DFT results

PbGe3Te8 (P422) by PBEsol (remark: doubtful: the cell and its end members may not have kept one structure) -> mixing enthalpy with respect to I4/mcm PbTe2 and I4/mcm GeTe2 8.637 meV per atom